Simulation summary

compound; space group; case; theory; remark; result; measured
Ruddlesden-Popper form of Sr3Ti2O7; -; I4/mmm film, (001) orientation, biaxial strain of -0.5%, a ≤ b along the ideal Ruddlesden-Popper axes; PBEsol; not checked against measurements; "lattice parameter a 3.867 Å; unit cell parameter b 3.867 Å; c 20.290 Å; V per formula unit 151.70 Å³; mean octahedron–anion–octahedron bond angle 178.5 °"; -
B-doped layered hexagonal GaN (8.33% of cation sites, layers held flat); -; epitaxial constraint: wurtzite-phase (0001), biaxial strain -1%, single quasirandom configuration, Ga44B4N48; r2SCAN; not checked against measurements; "lattice parameter a 3.100 Å; lattice parameter c 5.434 Å"; -
Mg+Ti co-substituted rocksalt GaN (cation-site fractions: 4.17% Mg, 4.17% Ti); -; cell and ions relaxed to zero stress, single Ga44Mg2Ti2N48 SQS cell; r2SCAN; not checked against measurements; lattice parameter a 4.226 Å; -
Ruddlesden-Popper Ba2TiO4; -; (001) film at +2% biaxial strain, space group Cmcm, the ideal Ruddlesden-Popper cell's axes a ≤ b; PBEsol; not checked against measurements; "lattice parameter a 4.066 Å; unit cell parameter b 4.066 Å; c 13.000 Å; V per formula unit 107.44 Å³; mean octahedron–anion–octahedron bond angle 174.8 °"; -
layered hexagonal (held flat) GaN with Zn on 2.08% of the cation sites and O on 2.08% of the anion sites; -; stress-free, one quasi-random Ga47ZnN47O cell; PBEsol; not checked against measurements; "lattice parameter a 3.308 Å; lattice parameter c 4.728 Å"; -
rock salt AlN with Ca on 12.5% of the cation sites and Ge on 12.5% of the cation sites; -; stress-free, one quasi-random Al36Ca6Ge6N48 cell; r2SCAN; not checked against measurements; lattice parameter a 4.177 Å; -
polar o-HfO2 co-doped on the cation sublattice with Mg (6.25%) and Ta (12.5%); -; cell and ions relaxed to zero stress, single Hf26Ta4Mg2O64 SQS cell; r2SCAN; not checked against measurements; "lattice parameter a 5.239 Å; b-axis lattice parameter 5.003 Å; lattice parameter c 5.043 Å"; -
layered hexagonal (held flat) GaN with Mg on 33.3% of the cation sites and Ta on 16.7% of the cation sites; -; stress-free, one quasi-random Ga24Mg16Ta8N48 cell; LDA; not checked against measurements; "lattice parameter a 3.447 Å; lattice parameter c 4.388 Å"; -
wz-Zn0.67Mg0.33O with Y and compensating vacancies on 8.33% and 4.17% of the cation lattice sites, respectively; -; cell and ions relaxed to zero stress, single Zn26Mg16Y4O48 SQS cell; HSE06; not checked against measurements; "lattice parameter a 3.282 Å; lattice parameter c 5.195 Å"; -
Sc-doped layered hexagonal GaN (8.33% of cation sites, layers held flat); -; epitaxial constraint: wurtzite-phase (0001), biaxial strain +2%, single quasirandom configuration, Ga44Sc4N48; r2SCAN; not checked against measurements; "lattice parameter a 3.277 Å; lattice parameter c 4.861 Å"; -
Zn+Ti co-substituted rocksalt AlN (cation-site fractions: 12.5% Zn, 12.5% Ti); -; cell and ions relaxed to zero stress, single Al36Zn6Ti6N48 SQS cell; r2SCAN; not checked against measurements; lattice parameter a 4.108 Å; -
wurtzite AlN with Sc on 29.2% of the cation sites; -; stress-free, one quasi-random Al34Sc14N48 cell; r2SCAN; -; "lattice parameter a 3.242 Å; lattice parameter c 5.019 Å"; -
polar o-ZrO2 co-doped on the cation sublattice with Ga (3.12%) and Nb (3.12%); -; cell and ions relaxed to zero stress, single Zr30GaNbO64 SQS cell; r2SCAN; not checked against measurements; "lattice parameter a 5.289 Å; b-axis lattice parameter 5.060 Å; lattice parameter c 5.087 Å"; -
Pca2₁ ZrO2 with 3.12% Ca on cation sites, compensated by vacancies on 1.56% of O sites; -; (001) film, in-plane biaxial strain +3%, a single quasi-random Zr31CaO63 configuration; r2SCAN+rVV10; not checked against measurements; "lattice parameter a 5.431 Å; b-axis lattice parameter 5.217 Å; lattice parameter c 5.019 Å"; -
layered hexagonal (held flat) AlN with In on 8.33% of the cation sites; -; clamped to the wurtzite phase's (0001) plane at +1% biaxial strain, one quasi-random Al44In4N48 cell; r2SCAN+rVV10; not checked against measurements; "lattice parameter a 3.170 Å; lattice parameter c 4.463 Å"; -
Hg3La; #194; -; r2SCAN; -; "lattice parameter a 6.904 Å; c 5.034 Å"; a = 6.816, c = 4.971 Å (Ni3Sn type, hexagonal)
NaCl-type ZnO with Mg substituting 58.3% of the cations; -; cell and ions relaxed to zero stress, single Mg28Zn20O48 SQS cell; r2SCAN+rVV10; not checked against measurements; lattice parameter a 4.221 Å; -
Mg+Hf co-substituted rocksalt AlN (cation-site fractions: 25% Mg, 25% Hf); -; cell and ions relaxed to zero stress, single Al24Mg12Hf12N48 SQS cell; PBEsol; not checked against measurements; lattice parameter a 4.275 Å; -
zincblende ZnO with 50% Ca cation substitution; -; cell and ions relaxed to zero stress, single Zn24Ca24O48 SQS cell; PBEsol; not checked against measurements; lattice parameter a 4.841 Å; -
rock salt GaN with Ca on 25% of the cation sites and Hf on 25% of the cation sites; -; stress-free, one quasi-random Ga24Ca12Hf12N48 cell; r2SCAN+rVV10; not checked against measurements; lattice parameter a 4.544 Å; -
zinc blende GaN with Ca on 16.7% of the cation sites and Ti on 16.7% of the cation sites; -; stress-free, one quasi-random Ga32Ca8Ti8N48 cell; r2SCAN+rVV10; not checked against measurements; lattice parameter a 4.626 Å; -
TiO2 (rutile phase, 8-f.u. supercell, 1 Ti replaced with Ge); -; C2/m film in (110) orientation, epitaxial strain η = +2%, ideal rutile axes labeled so that a ≤ b; r2SCAN+rVV10; "not checked against measurements; for one orientation of the dopants"; "lattice parameter a 4.584 Å; unit cell parameter b 4.584 Å; c 3.004 Å; V per formula unit 31.55 Å³; maximum angular distortion of the unit cell from 90° 1.6 °"; -
wurtzite ZnO with Ca on 33.3% of the cation sites; -; stress-free, one quasi-random Zn32Ca16O48 cell; LDA; not checked against measurements; "lattice parameter a 3.376 Å; lattice parameter c 5.152 Å"; -
B-doped layered hexagonal GaN (4.17% of cation sites, layers held flat); -; epitaxial constraint: wurtzite-phase (0001), biaxial strain -2%, single quasirandom configuration, Ga46B2N48; r2SCAN; not checked against measurements; "lattice parameter a 3.094 Å; lattice parameter c 5.690 Å"; -